Compound	System	Method	Remark	Result
amorphous SiO₂ on an amorphous InGaZnO₄ substrate (structural model 2)	N on O's site with added H (charge +5; spin moment 1 μB; 0.9 Å into the amorphous InGaZnO4 from the interface; nearest its centre are Zn at 1.9 Å, O at 2.2 Å and Ga at 2.4 Å) in a stack	PBEsol on HSE06 geometries	atoms' shifts narrowly missed their lab check; one small model of the interface; includes a wider rearrangement of the stack; an unsure alignment; atoms move off their sites	Zn 2p ΔBE due to the defect (initial state, single atom, r = 5.0 Å from the defect centre) 0.57 eV; O 1s ΔBE due to the defect (initial state, single atom, r = 5.0 Å from the defect centre) 0.82 eV; O 1s ΔBE due to the defect (initial state, single atom, r = 5.1 Å from the defect centre) 1.06 eV; Ga 2p ΔBE due to the defect (initial state, single atom, r = 5.2 Å from the defect centre) 0.90 eV; O 1s ΔBE due to the defect (initial state, single atom, r = 5.4 Å from the defect centre) 0.33 eV
a-HfO₂ on a-InGaZnO₄	O vacancy with added 2 H (charge +4; 5.5 Å into the amorphous InGaZnO4 from the interface; nearest its centre are H at 1.5 Å, O at 1.9 Å and Ga at 1.9 Å) in a stack	PBEsol on HSE06 geometries	atoms' shifts narrowly missed their lab check; one small model of the interface; includes a wider rearrangement of the stack; atoms move off their sites; the passivant doesn't stay bonded at the defect	Zn 2p ΔBE due to the defect (initial state, single atom, r = 3.7 Å from the defect centre) 1.24 eV; Ga 2p ΔBE due to the defect (initial state, single atom, r = 3.9 Å from the defect centre) 0.19 eV; Zn 2p ΔBE due to the defect (initial state, single atom, r = 4.2 Å from the defect centre) 0.43 eV; O 1s ΔBE due to the defect (initial state, single atom, r = 4.4 Å from the defect centre) 0.11 eV; O 1s ΔBE due to the defect (initial state, single atom, r = 4.6 Å from the defect centre) -0.08 eV; In 3d ΔBE due to the defect (initial state, single atom, r = 4.8 Å from the defect centre) 0.89 eV